| Formula | Space group | System | Functional | Remark | Result |
|---|---|---|---|---|---|
| near-interface O vacancy in Al2O3/GaN(0001) | - | 2.7 Å into the amorphous Al2O3 from interface 1, the Ga face, (0001), of GaN against Al2O3, at a site bonded to 3 Al | HSE | one site in one model; a metastable level; a nearby site is lower; a lower state of another sort isn't counted; the carrier is trapped on other atoms nearby; not converged with the cell's size; this method missed its lab check; includes rebonding | vertical level above valence band of GaN (charge 0 to +1) 0.53 eV; relaxation energy after the vertical transition (charge 0 to +1) 2.34 eV; mass-weighted displacement ΔQ between the charge states (+1/0) 11.0 amu^½ Å |
| underdense amorphous InGaZnO4 of density 4.75 g/cm³ | - | O atom (bonded to 3 In and 1 Zn at 1.97 to 2.37 Å), defect-free, quenched sample 6 | r2SCAN with semicore states | such values missed their lab check; a learned potential made the glass | quadrupole coupling C_Q of ¹⁷O 2.85 MHz |
| SiH3Cl adsorbed on Ru(0001), with a full layer of H in fcc hollows | - | coverage 0.99 per nm², intact | r2SCAN+rVV10 | - | deformation energy of the surface 0.00 eV; deformation energy of the adsorbate 0.00 eV; interaction energy of the deformed adsorbate and surface -0.31 eV; nonlocal dispersion term of the adsorption energy -0.23 eV; zero-point energy change on adsorption 0.01 eV; highest harmonic wavenumber of the adsorbate 2251 cm-1 |
| single Mo adatom on the Ta(100) surface | - | - | r2SCAN+rVV10 | - | distance to the nearest Ta atom (at its lowest site) 2.57 Å; height above the clean surface's outermost atom (at its lowest site) 1.48 Å; Bader charge (at its lowest site) -0.78 e; magnitude of its Hirshfeld spin moment (at its lowest site) 0.00 μB |
| the gas-phase reaction HF + Si(NH2)(OSiH3)3 → NH3 + SiF(OSiH3)3 | - | second reactant: a molecular model of an amino group on oxide; surface modeled: silicon oxynitride | ωB97X-D3(BJ) | - | H-N distance (new bond in the first product) 1.01 Å; H-N Mayer bond order (new bond in the first product) 1.00; Si-F distance (new bond in the second product) 1.58 Å; Si-F Mayer bond order (new bond in the second product) 1.22; Hirshfeld charge on the Si at the reaction site in the second product 0.63 e |
| a-Zn2SiO4 | - | reaction Si-O + H2O → Si-OH + H-O of one molecule with one Si-O bond, at one 1.65 Å bond picked as typical, with the attacked Si bonded to 4 O, and the leaving O to 1 Si and 2 Zn at angles of 117° and 134° to the bond | r2SCAN on r2SCAN+rVV10 geometries | barely checked against measurements; a learned potential made the glass; other bonds change too; probably about 0.2 eV too low, to judge by coupled cluster on molecules; the search is unsure in glasses with a metal; the highest of 2 saddles; includes the molecule's move from another atom, where it may react more easily | activation barrier (from the molecule's lowest state beside the bond) 2.18 eV |
| Si(100) (2×1) reconstructed surface with every dimer atom capped by one H | - | reaction Si-H* + MoOF4 → Si-F* + MoHOF3, 1.18 nm² cell, gas at 10 Pa | transition-state theory on r2SCAN+rVV10 | this method missed its lab check on sticking probabilities; an electron probably moves on adsorption | log10 of the net rate per site in s⁻¹, ignoring competing reactions (150 °C) -5.3; log10 of the net rate per site in s⁻¹, ignoring competing reactions (250 °C) -4.2; log10 of the net rate per site in s⁻¹, ignoring competing reactions (350 °C) -3.5; log10 of the net rate per site in s⁻¹, ignoring competing reactions (450 °C) -2.9 |
| gaseous SnOF⁺ | - | singlet, cation of: fluorooxotin | r2SCAN-D4//ωB97X-D3(BJ) | a ground state's spin is unsure | electronic energy of the triplet relative to the singlet 0.40 eV |
| amorphous indium gallium zinc oxide with an atomic ratio of In:Ga:Zn = 3:1:2 | - | metal atom (of those within 4 Å) whose 1s level changes most at interstitial H (charge +1) | r2SCAN ΔSCF | not checked against measurements; a learned potential made the glass; some sites aren't minima in HSE06; some sites include a lasting rearrangement of the glass | scatter (1σ) of the core-level Ga 2p binding-energy shift (over 6 sites where that is Ga) 0.37 eV; scatter (1σ) of the core-level In 3d binding-energy shift (over 10 sites where that is In) 0.22 eV |
| monoclinic HfO2 | P21/c | Nb on Hf's site next to interstitial H, charge +1, C1 symmetry, local vibrational mode: the highest of 2, mainly a stretch of O-H | r²SCAN | the neighbours' giving way would lower it by roughly 2% | anharmonic fundamental wavenumber (along this mode alone) 3236 cm-1; anharmonic first-overtone wavenumber 6242 cm-1; anharmonic fundamental wavenumber (with D in place of H) 2398 cm-1; anharmonic H/D wavenumber ratio 1.350; anharmonic change of the wavenumber (from the harmonic one) -6.2 % |
| ZrNiAl | P-62m | r2SCAN structure | HSE06 + Boltzmann transport with a constant mean free path | the same calculation in r2SCAN missed its lab check; so anisotropic that a polycrystal's value can lie far from the mean | ordinary weak-field Hall coefficient at 295 K (negative if electron-like) (field along a) -2.48 ×10⁻¹⁰ m³/C; ordinary weak-field Hall coefficient at 295 K (negative if electron-like) (field along c) 68.5 ×10⁻¹⁰ m³/C; ordinary weak-field Hall coefficient at 295 K (negative if electron-like) (averaged over directions) 21.2 ×10⁻¹⁰ m³/C |
| gas-phase reaction Ta(NtBu)Et3 → Ta(NtBu)Et2 + Et | - | - | a collision-limit estimate on PBE0-D3(BJ) | not checked against measurements | log10 of an upper bound on the high-pressure rate constant in s⁻¹ (200 °C) -13.8; log10 of an upper bound on the high-pressure rate constant in s⁻¹ (300 °C) -8.0; log10 of an upper bound on the high-pressure rate constant in s⁻¹ (400 °C) -3.9 |
| O at the Cu(111)/TiN(111) coincidence interface with N-terminated TiN | - | one solute atom per 0.66 nm², matched at 4:3 surface cells, rotated by 30°, TiN strained by -2.4% and -2.4% | r²SCAN | not checked against measurements; an idealized interface, with no sites tried inside the TiN | free-surface segregation energy from an interstitial site in bulk Cu (negative if bound) (solute on the TiN fracture surface) -0.78 eV |
| single gas-phase pair of neutral Be and C atoms | - | lowest electronic state found, head-on collision, by centre-of-mass energy | scalar-relativistic PBE0 | not checked against measurements | distance of closest approach (at 1 eV) 1.202 Å; distance of closest approach (at 3 eV) 1.121 Å; distance of closest approach (at 10 eV) 0.949 Å; distance of closest approach (at 30 eV) 0.709 Å; distance of closest approach (at 100 eV) 0.4544 Å; distance of closest approach (at 300 eV) 0.2928 Å |
| an isolated pair of neutral Fe and Ba atoms | - | lowest electronic state found, relative to the separate atoms | scalar-relativistic CCSD(T) | not checked against measurements | interaction energy (0.9 Å apart) 244.8 eV; interaction energy (1 Å apart) 148.4 eV; interaction energy (1.1 Å apart) 91.67 eV; interaction energy (1.2 Å apart) 57.31 eV; interaction energy (1.3 Å apart) 35.99 eV; interaction energy (1.4 Å apart) 22.54 eV |
| 2-atom rhodium cluster adsorbed on the α-cristobalite SiO2(101) surface bearing 2.4 trimethylsiloxy and 2.4 OH groups per nm² | - | lowest flat-lying form | r2SCAN+rVV10 | may include a change of the surface itself; an atom lies within the surface; the flat form isn't level | shortest Rh-Rh distance within the cluster 2.52 Å; shortest distance to a surface H atom 1.66 Å; net Bader charge on the cluster 0.16 e; net Hirshfeld spin moment on the cluster 0.0 μB; adhesion energy against the free cluster frozen in this shape (positive if bound) 2.26 eV |
| an O vacancy in amorphous In-Zn oxide (In:Zn = 2:1) | - | mean over O sites bonded to 1 In + 2 Zn | r²SCAN | a learned potential made the glass; not checked against measurements | energy relative to the average O site (charge +2) -0.09 eV |
| surface reaction Si3H8_ads → SiH3SiH2SiH2_ads + H_ads on NiSi(111), Ni/Si termination | - | - | rev-vdW-DF2 | this method missed its lab check; the top lies below the separated reactants or products | activation barrier from the adsorbed reactant -0.02 eV; energy of the transition state relative to the gas-phase reactant -0.62 eV |
| the reaction MoI4* + SiH3* → MoI3* + SiH3I* on Si-terminated hexagonal MoSi2(10-11) | - | - | optB88-vdW//rev-vdW-DF2 | this method puts whole depositions too far uphill; the surface itself rearranges | reaction energy (each species adsorbed separately) 0.43 eV |
| NiCl2(10-14) facet | - | reaction Ni* + 2 Cl* + 2 Hhfac(g) → Ni vacancy + Ni(hfac)2(g) + 2 HCl(g) at a top Ni atom (originally bonded to 5 Cl), 1.44 nm² cell | RPBE//r2SCAN+rVV10 | r2SCAN+rVV10 missed its lab check on which materials etch; a structure isn't fully relaxed; another spin state is close in energy | overall reaction energy per atom removed 0.92 eV |
| amorphous Si3N4 with 4.3×10¹⁴ cm⁻² NH2 and 4.3×10¹⁴ cm⁻² NH | - | reaction NH2* + CF3COOH → O2CCF3* + NH3, 1.16 nm² cell, gas at 10 Pa | transition-state theory on optB88-vdW//r2SCAN+rVV10 | r2SCAN+rVV10 missed its lab check on sticking probabilities; its edge-sharing tetrahedra may be unusually reactive; one patch of a glass that a learned potential made; the slab has a lower form | log10 of the net rate per site in s⁻¹, ignoring competing reactions (150 °C) 3.5; log10 of the net rate per site in s⁻¹, ignoring competing reactions (250 °C) 2.7; log10 of the net rate per site in s⁻¹, ignoring competing reactions (350 °C) 2.2; log10 of the net rate per site in s⁻¹, ignoring competing reactions (450 °C) 1.8 |
| hydrogen interstitial defect in amorphous In-Ga-Zn oxide of metal composition In:Ga:Zn = 1:3:2 | - | mean over 8 sites with 1 In + 1 Zn around the site, Fermi level at the conduction band minimum, against ½H2 | HSE | a learned potential made the glass; not checked against measurements | formation energy (charge -1, counting only the hydride at -1) 0.91 eV |
| amorphous Al2O3 with 7.2 OH per nm² | - | Si atom (bonded to 4 Br, and to O of the surface) of intact adsorbed SiBr4, coverage 0.90 per nm² | PBEsol ΔSCF on r2SCAN+rVV10 geometries | not checked against measurements; one small patch, and a learned potential made the glass; the surface is metastable, as it has a lower form; at best metastable, as a reacted form is lower | core-level Si 2p3/2 binding-energy shift (relative to Si bonded to 4 Br in gaseous SiBr4) -1.52 eV |
| gaseous TaCl3(OMe)⁺ | - | singlet, cation of: trichloro(methoxo)tantalum | ωB97X-D3(BJ) | - | Ta-Cl distance (center to ligand) 2.223 Å; Ta-O distance 1.783 Å; Cl-Ta-Cl angle 110 degrees; Cl-Ta-O angle 109 degrees |
| gaseous Al(CF3)2⁻ | - | singlet, anion of: bis(trifluoromethyl)aluminium | ωB97X-D3(BJ) | - | Hirshfeld charge on the Al atom -0.09 e; Hirshfeld charge on each trifluoromethyl ligand -0.46 e |
| Mo(NMe2)4 adsorbed on Mo(110), with half a layer of O in threefold hollows (2×1) | - | coverage 0.89 per nm², intact | r2SCAN+rVV10 | - | shortest bond from adsorbate N to surface Mo 2.34 Å; shortest bond from adsorbate Mo to surface O 2.14 Å; largest change in Mo-N bond length on adsorption 0.236 Å; largest change in C-N bond length on adsorption 0.023 Å |
| threefold-coordinated In atom (two As neighbors, one O neighbor, one dangling bond) near the HfO2/In-terminated InAs(001) interface | - | 0.2 Å into the InAs from interface 1, the upper cation-terminated (001) face of InAs against HfO2 | HSE | one site in one model; one charge is only metastable; this method failed its lab check on Si and SiC | transition level above valence band of InAs (+1/0) 1.01 eV; transition level above valence band of InAs (+1/-1) 1.00 eV; transition level above valence band of InAs (0/-1) 0.99 eV |
| pristine TiN(100) | - | ordered monolayer of the thiol C10H5F17S (R-SH → RS* + ½ H2, R = 1H,1H,2H,2H-perfluorodecyl), 3.2 molecules per nm², 2 per cell | r2SCAN+rVV10 on rev-vdW-DF2 geometries | this kind of calculation missed its lab check; such changes were mostly too negative | change in work function on coating 1.73 eV |
| gaseous SiMe3(SMe) | - | name: (methanethiolato)trimethylsilane | binary-encounter-Bethe (BEB) theory on Hartree-Fock orbitals with an ωB97M-V threshold | not checked against measurements | total electron-impact ionization cross section at 70 eV 18.5 Å²; total electron-impact ionization cross section at 100 eV 17.7 Å²; total electron-impact ionization cross section at 200 eV 13.6 Å²; total electron-impact ionization cross section at 500 eV 7.81 Å²; total electron-impact ionization cross section at 1000 eV 4.68 Å² |
| SiCl2N(CH3)2_ads → SiClN(CH3)2_ads + Cl_ads on silicon-terminated NiSi2(111) | - | - | optB88-vdW//rev-vdW-DF2 | the same calculation in rev-vdW-DF2 missed its lab check | activation barrier from the adsorbed reactant 0.68 eV |
| gaseous B(NH2)2 | - | name: diamidoboron | ωB97M-V//ωB97X-D3(BJ) | - | B 2p share of the extra electron's orbital in the relaxed anion 38 %; B 2s share of the extra electron's orbital in the relaxed anion 28 %; H 1s share of the extra electron's orbital in the relaxed anion 13 %; share of the extra electron's orbital in the relaxed anion that lies outside the free atoms' occupied shells 17 %; root-mean-square radius of the extra electron's orbital in the relaxed anion 2.1 Å |
| amorphous InGaO_x (In/Ga = 1/1) | - | In atom (bonded to 6 O at 2.02 to 2.44 Å), defect-free, quenched sample 2 | HSE06 on r2SCAN geometries | such values missed their lab check, which had only other elements; a learned potential made the glass | quadrupole coupling C_Q of ¹¹⁵In -249 MHz |